First-principles data

According to r²SCAN+rVV10, HgCdTe2 (I-42d) has an energy of formation of -0.33 eV/atom.

At the DFT (r2SCAN) level, V₁₇CaB₃₆ (P6/mmm) shows an energy of formation of -0.73 eV/atom.

At the DFT (r2SCAN) level, Be4HgPo3Te2 (P1) shows an energy of formation of -0.21 eV/atom.

At the r²SCAN+U level, LaK₂Sb₃O₁₀ (P23) shows an energy of formation of -2.14 eV/atom.

At the DFT (r2SCAN) level, Hf₅Y₆N₉ (R3m) shows an energy of formation of -1.76 eV/atom.

According to rev-vdW-DF2, NiRhAs (P4/nmm) has an energy of formation of -0.38 eV/atom.

According to DFT (r2SCAN), YSF (P2₁3) has an energy of formation of -3.33 eV/atom.

At the DFT (r2SCAN) level, Mo₃Sc₂O₁₂ (Pbcn) shows an energy of formation of -2.68 eV/atom.